Relaxed structures from a DFT study of the reaction TiCpCl3* → Ti(cyclo[CCHCHCHCH])Cl3* + H* on Al-terminated γ-TiAl(110) precovered with 5.8 C2H5 per nm²

They can include metastable forms and reference structures, such as a clean host or a free molecule. Learned potentials proposed many of the starting structures, and made any amorphous part.

A slab (Al48C16H40Ti36), relaxed in rev-vdW-DF2 with the first 48 atoms held:
140
Lattice="12.1905 0 0 -4.0635 11.2331 0 0 0 30" pbc="T T F"
Al 0 1.404 6
Al 4.064 1.404 6
Al 8.127 1.404 6
Al 0 4.212 6
Al 4.064 4.212 6
Al 8.127 4.212 6
Al 0 7.021 6
Al 4.064 7.021 6
Al 8.127 7.021 6
Al 0 9.829 6
Al 4.064 9.829 6
Al 8.127 9.829 6
Ti 2.032 0 7.404
Ti 6.095 0 7.404
Ti 10.159 0 7.404
Ti 2.032 2.808 7.404
Ti 6.095 2.808 7.404
Ti 10.159 2.808 7.404
Ti -2.032 5.617 7.404
Ti 2.032 5.617 7.404
Ti 6.095 5.617 7.404
Ti -2.032 8.425 7.404
Ti 2.032 8.425 7.404
Ti 6.095 8.425 7.404
Al 0 1.404 8.808
Al 4.064 1.404 8.808
Al 8.127 1.404 8.808
Al 0 4.212 8.808
Al 4.064 4.212 8.808
Al 8.127 4.212 8.808
Al 0 7.021 8.808
Al 4.064 7.021 8.808
Al 8.127 7.021 8.808
Al 0 9.829 8.808
Al 4.064 9.829 8.808
Al 8.127 9.829 8.808
Ti 2.032 0 10.212
Ti 6.095 0 10.212
Ti 10.159 0 10.212
Ti 2.032 2.808 10.212
Ti 6.095 2.808 10.212
Ti 10.159 2.808 10.212
Ti -2.032 5.617 10.212
Ti 2.032 5.617 10.212
Ti 6.095 5.617 10.212
Ti -2.032 8.425 10.212
Ti 2.032 8.425 10.212
Ti 6.095 8.425 10.212
Al 4.085 1.409 11.596
Al 8.116 1.363 11.606
Al -0.016 4.187 11.604
Al 8.124 4.179 11.617
Al -0.012 6.984 11.599
Al 8.149 7.022 11.588
Al -0.005 9.805 11.611
Al 4.051 9.805 11.613
Al -0.009 1.424 11.692
Al 4.093 4.265 11.676
Al 4.059 7.044 11.704
Al 8.159 9.875 11.655
Ti 2.09 0.028 13.017
Ti 6.129 2.787 13.019
Ti 2.086 2.865 12.951
Ti 10.099 5.509 13.024
Ti 6.172 5.645 13.032
Ti -1.997 8.4 12.991
Ti 6.174 8.489 12.961
Ti 1.961 11.129 13.043
Ti 10.039 2.733 13.114
Ti 1.976 5.625 13.062
Ti 1.899 8.368 13.112
Ti 6.061 11.232 13.092
Al 7.941 1.292 14.317
Al 4.094 1.432 14.281
Al -0.007 4.115 14.262
Al -0.186 6.917 14.314
Al 8.175 7.048 14.269
Al 4.056 9.729 14.269
Al 4.454 4.237 14.684
Al 7.971 4.219 14.713
Al -0.218 9.826 14.718
Al 8.614 9.82 14.751
H 2.592 6.083 14.936
H 10.725 0.485 14.995
C 9.916 1.282 15.08
Al 1.2 1.481 15.111
H 10.491 2.267 15.108
C 1.805 6.9 15.057
Al 5.331 7.076 15.139
H 2.398 7.878 15.055
C 9.344 1.073 16.516
C 1.347 6.717 16.533
H 8.29 1.393 16.637
H 2.822 3.684 16.59
C 3.816 4.163 16.603
C 8.268 4.352 16.718
H 1.082 5.666 16.721
C 8.278 9.654 16.74
C -0.051 9.995 16.729
H 5.808 0.006 16.841
H 9.375 0.004 16.775
H 10.058 5.611 16.755
H 0.475 7.34 16.791
H 7.992 7.477 16.875
C 0.697 1.843 17.031
H 10.402 3.894 16.951
H 3.648 5.183 16.983
H 7.574 5.154 17.031
C 5.005 7.721 17.017
H 5.625 8.637 16.994
H 7.237 9.941 16.971
H -0.745 10.819 16.975
H 0.454 2.922 17.061
H 3.967 8.101 17.055
H 2.065 9.522 17.081
H -0.253 1.321 17.235
H 4.961 2.381 17.186
H 7.896 3.441 17.215
C 9.678 4.684 17.214
H 2.148 6.994 17.238
H -2.536 8.008 17.163
H -0.476 9.108 17.233
H -3.279 10.409 17.228
H 9.912 1.642 17.268
C 8.601 8.282 17.332
C 1.335 10.32 17.294
C 4.774 3.413 17.534
H 5.753 3.908 17.587
H 2.694 1.93 17.96
C 1.693 1.527 18.158
H 1.808 0.444 18.315
H 9.716 4.812 18.31
H 6.321 6.478 18.268
C 5.321 6.934 18.297
H 8.413 8.23 18.419
H 1.319 10.468 18.388
H 4.602 6.123 18.474
H 4.389 3.344 18.566
H 1.354 1.954 19.117
H 5.291 7.591 19.182
